r2SCAN+SOC predicts that ClO₂RaSb (Cmcm, No. 63) has a valence-band spin splitting of 0.00 meV, a VB spin-splitting coefficient α of 0.00 eV Å, a spin-orbit-induced spin splitting in the conduction band of 0.00 meV and a spin-splitting strength α in the conduction band of 0.00 eV Å. r2SCAN+rVV10 gives the bismuth telluride Bi₈Te₃ (R3̄m, No. 166) a solar absorptance αs (opaque) of 33 %, a luminous transmittance T_lum for a 10 nm thin film of 7 %, a width of the hyperbolic region of 0.00 eV and an average interband ε₂ between 800 and 2500 nm of 43. DFT-r2SCAN predicts that intermetallic Mg₄Ag₃Zn₂ (C2/m, No. 12) has a Vzz at the Zn nucleus of -0.72 ×10²¹ V/m², an asymmetry parameter of the electric field gradient at Zn of 0.17, an abs(CQ) for Zn of 2.14 MHz and a maximum zinc nuclear quadrupole resonance (NQR) frequency of 0.638 MHz. DFT-r2SCAN gives As₂Mn₃O₂Sr₂ (I4/mmm, No. 139) a d(log moment)/d(log volume) of 0.34 and a bulk modulus B of 66.8 GPa. DFT-r2SCAN predicts that ZrCoIrZn (F-43m) has a largest sphere-integrated spin magnetic moment of 1.33 μ_B. DFT-r2SCAN predicts that Ag₆F₂SSe (P1, No. 1) has a nearest-neighbour Ag–F distance of 2.26 angstrom, a nearest-neighbour Ag–S distance of 2.41 angstrom and a nearest-neighbour Ag–Se distance of 2.57 angstrom. r2SCAN+rVV10 shifted to the HSE06 gap gives C₁₁H₁₁N₃O₄ (P1̄, No. 2) a zero-frequency electronic refractive index of 1.82, an ε∞ of 3.31, an optical constant n at 589 nm of 1.88, a static electronic birefringence of 0.395, a refractive-index anisotropy at 589 nm of 0.420 and a Vd of 15. DFT-r2SCAN gives intermetallic Y₂ZrPd₃Al₃ (Amm2, No. 38) a small-sphere absorption in water over the 400–700 nm range of 16 μm²/μm³ and a small-sphere absorption in water over the 700–1350 nm range of 5.7 μm²/μm³.